First-principles data

Compound & Symmetry & Case & Functional & Remark & Result \\
\hline
trigonal Mg$_3$STe$_2$ & P3m1, no. 156 & bismuth atom occupying a tellurium lattice site (site 1 of 2), 1 in 8 & DFT (r2SCAN) & doubtful: the moment doesn't fit the electron count, so bands are partly filled on this k-mesh & calculated maximum bandgap in the neighbourhood of the Fermi energy 1.014 eV; calculated energy gap between occupied and unoccupied states 0.000 eV \\
2H-silicon carbide & P6$_3$mc, no. 186 & gallium atom occupying a silicon lattice site, 5.56% Ga & PBEsol0 & - & calculated energy gap between occupied and unoccupied states 0.000 eV \\
alpha′-gallium(III) sulfide & Cc, no. 9 & (010) surface, 9.6 Å film & DFT (LDA) & doubtful: it includes the strain energy of another functional's geometry & γ$_{surf}$ 0.6 J/m² \\
CsCl-type TiOs & - & (110) surface, 8.7 Å film & DFT-PBE & - & work function Φ 4.5 eV \\
orthorhombic IrRuO$_4$ & Cmmm, no. 65 & - & LAK & - & density of electronic states g(E) within roughly 0.4 eV on either side of the Fermi level 0.466 states/eV per atom \\
monoclinic AlGaBP$_3$ & Pm, no. 6 & - & DFT-PBE & - & V/N 18 Å³ per atom \\
hexagonal Ga$_2$TeSe & P6$_3$mc, no. 186 & - & r2SCAN+D3(BJ) & - & heat of formation -0.5 eV per atom \\
trigonal InGaSSe & P3m1, no. 156 & free-standing 2D crystal, 2 layers & PBE+D3 & - & calculated electronic band gap 1.1 eV \\
tetragonal magnesium tungstate & I4$_1$/amd, no. 141 & (110) surface, 4.8 Å film & SCAN & - & electron affinity χ 3.8 eV \\
MgZnSnGeO6 & R3 & In substituting for Mg, 1 in 4 & r2SCAN+rVV10 & doubtful: it includes the strain energy of another functional's geometry & energy of substitution 4.6 eV \\
orthorhombic TaMo$_3$S$_6$Se$_2$ & Imm2, no. 44 & - & PBE+D3(BJ) & - & length of lattice vector a 3.225 Å; b lattice parameter 24.25 Å; length of lattice vector c 5.582 Å \\
rhombohedral Bi$_3$As$_5$ & R3m, no. 160 & neutral antisite bismuth on the arsenic sublattice (next to 3 Bi), 32-atom cell & DFT-PBE & - & average outward displacement of the defect's nearest neighbors 0.167 Å; maximum host-atom displacement Δr$_{max}$ 0.168 Å \\
triclinic Mg$_4$Ge$_2$SnSiN$_8$ & P1, no. 1 & - & DFT (LDA) & - & heat of formation -1.1 eV per atom \\
orthorhombic WMo & Cmmm, no. 65 & (010) surface, 9.0 Å film & DFT-PBE & - & work function Φ 4.7 eV \\
chalcopyrite copper gallium sulfide & - & (110) surface, 3.8 Å film & DFT-PBEsol & - & γ$_{surf}$ 0.4 J/m² \\
β-ruthenium tetraphosphide & - & (001) surface, 11.7 Å film & rev-vdW-DF2 & - & ionisation energy 5.2 eV \\